DFT results

Within r2SCAN, the strontium iridium phosphide SrIr2P2 (P3221, No. 154) is found to have a r2SCAN gap without the coupling of 0.38 eV.
the sodium lead molybdenum fluoride NaPbMoF6 (P-31c, No. 163) was studied in r²SCAN+U, where its magnetic moment equals 0.33 μB/atom.
NaCu2H3S2O10 (C2/m, No. 12) was studied in HSE06, where its computed least direct gap equals 4.26 eV.
the vanadium iridium boride VIrB3 (Cmcm, No. 63) was studied in r2SCAN, where its mean Bader basin volume (V) equals 8.4 Å³, its mean Bader basin volume (Ir) equals 14.1 Å³ and its mean Bader basin volume (B) equals 7.2 Å³.